When aqueous oxalic acid attack breaking the Hf-O bond of Hf(OH)3-OHf(OH)3 (HfO2 cluster model) (3 further explicit waters, etchant at 1 mol/L, a path on which the metal first binds the new group) is calculated with ωB97M-V/SMD//B3LYP-D4 (remark: this method missed its lab check; in ωB97M-V/SMD it lies below a neighboring minimum, so is no barrier from that side; includes the metal's uptake of water; the metal may hold too few waters; forms with a further bridge, which can be much lower, were left out), the Gibbs energy of the first transition state relative to the separated reactants (Hf-O forms, 25 °C) is -109.9 kJ/mol.
When the reaction O-Si(SiCl3)(OH)2* + H2O → O-Si(OH)3* + SiHCl3 (co-reactant's ligand exchange; following O-H* + Si2Cl6 → O-Si(SiCl3)Cl2* + HCl and then O-Si(SiCl3)Cl2* + H2O → O-Si(SiCl3)Cl(OH)* + HCl and then O-Si(SiCl3)Cl(OH)* + H2O → O-Si(SiCl3)(OH)2* + HCl; the grafted Si is bonded to one O of the surface; SiCl3 = trichlorosilyl) on hydroxylated α-cristobalite SiO2(101) (single silanols, 4.9 OH/nm²) (1.63 nm² cell) is calculated with rev-vdW-DF2//r2SCAN+rVV10 (remark: r2SCAN+rVV10 missed its lab check on barriers; a higher saddle may lie on the way), the activation barrier (from the adsorbed state) is 1.06 eV, the transition-state energy (relative to the separated reactants) is 0.31 eV and the reverse barrier (from the adsorbed products) is 1.68 eV.
We ran rev-vdW-DF2 on r2SCAN+rVV10 geometries on the reaction La-O + H2O → La-OH + H-O of one molecule with one La-O bond in amorphous La2O3 (at one 2.34 Å bond picked as typical, with the attacked La bonded to 7 O, and the leaving O to 4 La at angles of 96°, 102° and 102° to the bond) (remark: barely checked against measurements; a learned potential made the glass; other bonds change too; probably about 0.2 eV too low, to judge by coupled cluster on molecules; the search is unsure in glasses with a metal; the attacked bond doesn't fully break) and found that its transition-state energy (relative to the free gas and the empty glass) is 0.39 eV.
We ran optB88-vdW on rev-vdW-DF2 geometries on an ordered monolayer of the phosphonic acid C12H24F3O3P (R-PO(OH)2 → RPO3H* + H*, R = 12,12,12-trifluorododecyl, H* on a surface anion) on unmodified ZrO2(-111) in the monoclinic phase (2.25 molecules per nm², 1 per cell) (remark: not checked against measurements; protons moved, so the layer isn't quite the equation's product) and found that its reaction energy per molecule (from the uncoated surface and the gas, negative if favourable) is -4.68 eV.